When CrSn2O6 (space group Pmn2_1) is calculated with r²SCAN+U+rVV10, the density is 6.38 g/cm³, the energy above competing phases is 47 meV/atom and the states at Fermi level is 0.09 per eV per atom.
When Nb8Mn12Be3Zn (space group P2/m) is calculated with DFT (r2SCAN), the net magnetic moment is 0.00 μB/atom.
We ran r²SCAN+rVV10 on HgNiSe2 (space group P-3m1) and found that its density is 8.68 g/cm³, its energy above competing phases is 148 meV/atom, its cohesive energy is 2.94 eV/atom and its states at Fermi level is 0.64 per eV per atom.
When the (1-21) surface of Mg3MoN4 (space group P-1) is calculated with DFT (PBEsol), the surface energy is 1.08 J/m2.
When ScS2 (space group Pnma) (start: r²SCAN) is calculated with G0W0@r²SCAN, the least direct gap by G0W0 from r2SCAN is 2.89 eV and the excess of the least direct gap over the band gap by G0W0 from r2SCAN is 0.12 eV.
When Ag3InI4 (space group Cm) (NSP calculation) is calculated with r²SCAN+rVV10, the density is 5.32 g/cm³ and the cohesive energy is 2.52 eV/atom.
When SnW2Se6 (space group P-1) is calculated with r²SCAN+rVV10, the formation energy is -0.51 eV/atom.
When Fe2O(PO4) (space group Pnma) is calculated with a study of an altermagnet's splitting in HSE06 (with r²SCAN+U's k-mesh correction) (remark: from a coarse k-mesh), the mean altermagnetic splitting in HSE06 is 0.002 eV.
When Nb2O3 (space group P4/m) is calculated with DFT (r2SCAN), the formation energy is -2.50 eV/atom.
We ran DFT (r2SCAN) on La2YRhO6 (space group P21/m) and found that its theoretical band gap is 1.24 eV.
We ran DD-RSH-CAM on AlPO4 (space group Imma) and found that its theoretical band gap is 9.35 eV. When AlPO4 (phase not stated) is measured, the optical gap is 8.1 eV.
We ran DFT (PBEsol) on TiNi (space group P31m) (remark: the magnetic order is undecided) and found that its largest atomic moment is 0.16 μB, its magnetisation is 0.00 T, its size of the spin polarisation at Fermi level is 0.00 % and its lead of parallel spins over the best other order is -2 meV per magnetic atom.
When MoAgAsS (space group Pmn21) is calculated with r²SCAN+rVV10, the net magnetic moment is 0.00 μB/atom.
When VWSi2 (space group Pmn21) is calculated with DFT (PBEsol), the theoretical band gap is 0.00 eV.
When MgB12H9 (110) (space group C2) is calculated with DFT (r2SCAN) (remark: may be polar), the surface energy is 0.61 J/m2.
When WMn2B4 (110) (space group Immm) is calculated with DFT (r2SCAN), the surface energy is 2.04 J/m2.
When Zr3Rh2In3 (space group P-62m) is calculated with DFT (r2SCAN), the volume is 20.0 Å³/atom.
When Sr2YCrO5 (space group P-42_1m) is calculated with r²SCAN+U, the net magnetic moment is 0.00 μB/atom.
We ran r²SCAN+rVV10 on HgCdO2 (space group C2/m) and found that its density is 9.52 g/cm³, its energy above competing phases is -13 meV/atom and its cohesive energy is 2.84 eV/atom.
We ran r²SCAN+U on NiFe2SiO6 (space group Pna2_1) and found that its volume is 10.4 Å³/atom.
We ran r²SCAN+rVV10 on ZrIrS4 (space group Pm) and found that its volume is 19.4 Å³/atom.
When Hf2Mn3Si (11-20) (space group P6_3/mmc) is calculated with DFT (r2SCAN), the work function is 3.90 eV.
When MnPt (space group P4/mmm) is calculated with DFT (r2SCAN), the largest atomic moment is 4.04 μB, the magnetisation is 0.00 T, the size of the spin polarisation at Fermi level is 0.00 % and the lead of parallel spins over the best other order is -184 meV per magnetic atom. Measurements on MnPt (P4/mmm) find an ordered moment of 4.3 μB (for Mn, neutron diffraction).
We ran DFT (r2SCAN) on LiBeSc5V2N8 (001) (space group P2/m) and found that its surface energy is 0.75 J/m2.